Calculated properties

With r2SCAN, we obtain for Ni3Ir2Cu (Fddd, orthorhombic) a mean Bader charge (Ni) of 0.20 e, a mean Bader charge (Ir) of -0.41 e and a mean Bader charge (Cu) of 0.22 e.
Calculations on Ag3(SO4)Cl (P-43m, cubic) with r2SCAN yield a calculated least direct gap of 3.06 eV.
Calculations on BaZrSe3 (Pnma, orthorhombic) with r²SCAN+rVV10 shifted to the HSE06 gap yield a calculated onset above band gap of 0.08 eV, an onset of direct absorption at 10 per μm of 1.79 eV, a direct absorption at 589 nm of 21 per μm and an efficiency of an ideal solar cell 0.5 μm thick by direct absorption of 30.9 %.
Calculations on Y6PtCu5 (Cmmm) with r2SCAN yield a resistivity times mean free path along worst axis of 14.9 ×10⁻¹⁶ Ω m².
Calculations on Ba2Pd4Sn3Ge (P-4m2, tetragonal) with r2SCAN yield an electrons per atom (filled shells, Sn 5p) of 2.9, a band centre from the Fermi level (filled shells, Sn 5p) of -2.55 eV, an electrons per atom (filled shells, Ge 4s) of 1.6, a band centre from the Fermi level (filled shells, Ge 4s) of -8.12 eV, an electrons per atom (filled shells, Ge 4p) of 3.0 and a band centre from the Fermi level (filled shells, Ge 4p) of -2.48 eV.
Calculations on RbLa2AgTe4 (Cmcm, orthorhombic) with r²SCAN+rVV10 yield a formation energy of -1.48 eV per atom.
Calculations on Ta2VS6 (C2/m, monoclinic) with r²SCAN+rVV10 yield a shear modulus of 23.8 GPa, a Young's modulus of 58.6 GPa, a Poisson ratio of 0.23, a density of 5.57 g/cm³, a hydrostatic bulk modulus of 31.1 GPa and a universal anisotropy index of 7.6.
Calculations on Eu2AlTiO6 (P21/c, monoclinic) with HSE06 yield a calculated band gap of 0.13 eV.